Compound, System, Theory, Remark, Result
gaseous AlCl2(NEt2), name: dichloro(diethylamido)aluminium, binary-encounter-Bethe (BEB) theory on Hartree-Fock orbitals with an ωB97M-V threshold, this method missed its lab check, maximum total electron ionization cross section σ_max 21.0 Å²
gaseous HfCl(NMe2), name: chloro(dimethylamido)hafnium, binary-encounter-Bethe (BEB) theory on G0W0 levels//ωB97X-D3(BJ), not checked against measurements; the spin-orbit correction may lower a closed shell slightly too much, maximum total electron ionization cross section σ_max 17.8 Å²; energy of the electron-impact ionisation cross-section maximum 65 eV
gaseous BCl3(NH3), name: amminetrichloroboron, binary-encounter-Bethe (BEB) theory on Hartree-Fock orbitals with an ωB97M-V threshold, this method missed its lab check, maximum total electron ionization cross section σ_max 14.1 Å²
gaseous InMe(vinyl), name: methyl(vinyl)indium, binary-encounter-Bethe (BEB) theory on Hartree-Fock orbitals with an ωB97M-V threshold, this method missed its lab check, maximum total electron ionization cross section σ_max 12.4 Å²
gaseous Hf(CF3)(OMe)3, name: trimethoxo(trifluoromethyl)hafnium, binary-encounter-Bethe (BEB) theory on G0W0 levels//ωB97X-D3(BJ), not checked against measurements, maximum total electron ionization cross section σ_max 23.7 Å²; energy of the electron-impact ionisation cross-section maximum 90 eV
gaseous AlBr3(C2H4), name: tribromo(ethylene)aluminium, binary-encounter-Bethe (BEB) theory on G0W0 levels//ωB97X-D3(BJ), this method missed its lab check, maximum total electron ionization cross section σ_max 20.9 Å²
gaseous Sn(OMe)2, name: dimethoxotin, binary-encounter-Bethe (BEB) theory on G0W0 levels//ωB97X-D3(BJ), this method missed its lab check, maximum total electron ionization cross section σ_max 14.0 Å²
gaseous Sn(O2CH)2, name: bis(formato)tin, binary-encounter-Bethe (BEB) theory on G0W0 levels//ωB97X-D3(BJ), this method missed its lab check, maximum total electron ionization cross section σ_max 13.7 Å²
gaseous POCl, name: chlorooxophosphorus, binary-encounter-Bethe (BEB) theory on Hartree-Fock orbitals with an ωB97M-V threshold, this method missed its lab check, maximum total electron ionization cross section σ_max 7.01 Å²
gaseous SiH(NCO), name: hydrido(isocyanato)silicon, binary-encounter-Bethe (BEB) theory on Hartree-Fock orbitals with an ωB97M-V threshold, this method missed its lab check, maximum total electron ionization cross section σ_max 7.68 Å²
gaseous ClF3, name: chlorine trifluoride, binary-encounter-Bethe (BEB) theory on G0W0 levels//ωB97X-D3(BJ), this method missed its lab check, maximum total electron ionization cross section σ_max 6.65 Å²
gaseous Co(SiCl3)(CO)2, name: dicarbonyl(trichlorosilyl)cobalt, binary-encounter-Bethe (BEB) theory on G0W0 levels//ωB97X-D3(BJ), not checked against measurements; a ground state's spin is unsure, maximum total electron ionization cross section σ_max 22.2 Å²; energy of the electron-impact ionisation cross-section maximum 82 eV
gaseous ScCl3(CO), name: carbonyltrichloroscandium, binary-encounter-Bethe (BEB) theory on G0W0 levels//ωB97X-D3(BJ), not checked against measurements, maximum total electron ionization cross section σ_max 16.3 Å²; energy of the electron-impact ionisation cross-section maximum 72 eV
gaseous GaH2I, name: dihydridoiodogallium, binary-encounter-Bethe (BEB) theory on Hartree-Fock orbitals with an ωB97M-V threshold, this method missed its lab check, maximum total electron ionization cross section σ_max 9.16 Å²
gaseous ZrCl3(NHMe), name: trichloro(methylamido)zirconium, binary-encounter-Bethe (BEB) theory on G0W0 levels//ωB97X-D3(BJ), not checked against measurements, maximum total electron ionization cross section σ_max 20.0 Å²; energy of the electron-impact ionisation cross-section maximum 71 eV
gaseous Pt(CO)2(NMe3), name: dicarbonyl(trimethylamine)platinum, binary-encounter-Bethe (BEB) theory on G0W0 levels//ωB97X-D3(BJ), not checked against measurements, maximum total electron ionization cross section σ_max 25.4 Å²; energy of the electron-impact ionisation cross-section maximum 78 eV